Calculated properties

Cs$_2$Al$_2$BiAsH$_2$ (P3m1), superlattice period 2 + 2 by TPSS → volume per atom 27.9 Å3/atom
Pt$_2$Mg$_3$Ag$_3$ (R-3m), superlattice period 1 + 1 by r2SCAN (remark: doubtful: two programs disagree under PBEsol) → refractive index at 193 nm 1.052
In$_2$SbAs (P4/mmm), superlattice period 1 + 1 by vdW-DF-cx → near-Fermi-level density of states (DOS, window half-width ≈ 0.4 eV) 0.571 states/eV per atom
La$_2$Pd$_2$Ga$_4$SiGe (Pmm2), superlattice period 1 + 1 by PBEsol → near-Fermi-level density of states (DOS, window half-width ≈ 0.4 eV) 0.274 states/eV per atom